Computed values

* trigonal Li4Mg2Pt3Ge3 (space group P3m1, No. 156): DFT (r2SCAN) volume 14.5 Å³ per atom
* monoclinic TaNbNF7 (space group P21, No. 4): r2SCAN+D4 density 4.68 g/cm³